Computed values

CTaV (space group P3m1, trigonal) by r2SCAN meta-GGA -> mean density of states in a window of roughly ±0.2 eV centred on EF 0.317 states/eV per atom, Fermi velocity averaged over the Fermi surface 2.931 10⁵ m/s
CdCoTe₂ (space group R3m, rhombohedral) by DFT (PBEsol) (remark: not the ground state) -> mean density of states in a window of roughly ±0.2 eV centred on EF 0.796 states/eV per atom, maximum spin magnetic moment on a single atom 1.563 μB
MnP-type platinum monosilicide, (001) surface plane, 14.9 Å film by WC -> mean density of states in a window of roughly ±0.2 eV centred on EF 0.362 states/eV per atom
rutile-type molybdenum(IV) oxide, (001) surface plane, 5.4 Å film by DFT-LDA -> mean density of states in a window of roughly ±0.2 eV centred on EF 0.260 states/eV per atom
ordered MnSi₀.₅Ge₀.₅ (space group P2₁, monoclinic), (001) surface plane, 4.6 Å film by DFT (PBE) -> mean density of states in a window of roughly ±0.2 eV centred on EF 0.655 states/eV per atom, degree of spin polarisation around EF -17.79 %, maximum spin magnetic moment on a single atom 2.750 μB
TiAu4 (space group I4/m) by WC (remark: doubtful) -> mean density of states in a window of roughly ±0.2 eV centred on EF 0.469 states/eV per atom
BiInAsSb (space group R3m), (11-20) surface, 6.2 Å film by r2SCAN meta-GGA (remark: doubtful) -> mean density of states in a window of roughly ±0.2 eV centred on EF 0.498 states/eV per atom
InAlAsSb (space group R3m), (11-20) surface, 7.8 Å film by DFT (PBEsol) -> mean density of states in a window of roughly ±0.2 eV centred on EF 0.266 states/eV per atom
Cu2Sb-type manganese aluminum germanide (space group P4/nmm, tetragonal) by DFT-LDA -> mean density of states in a window of roughly ±0.2 eV centred on EF 0.625 states/eV per atom, degree of spin polarisation around EF -60.28 %, maximum spin magnetic moment on a single atom 1.653 μB; vs measured: ordered moment = 1.7 μB (Cu2Sb type, for Mn, M(I) site)
ScVB2 (space group P21/m), (010) surface, 9.2 Å film by r2SCAN+rVV10 -> mean density of states in a window of roughly ±0.2 eV centred on EF 0.583 states/eV per atom
Sc2Ni2Sn (space group P4/mbm), (100) surface, 7.1 Å film by DFT (PBE) -> mean density of states in a window of roughly ±0.2 eV centred on EF 0.726 states/eV per atom
FeSe (space group P63/mmc) by DFT (PBEsol) -> mean density of states in a window of roughly ±0.2 eV centred on EF 1.057 states/eV per atom, Fermi velocity averaged over the Fermi surface 2.844 10⁵ m/s, degree of spin polarisation around EF -37.34 %, maximum spin magnetic moment on a single atom 1.799 μB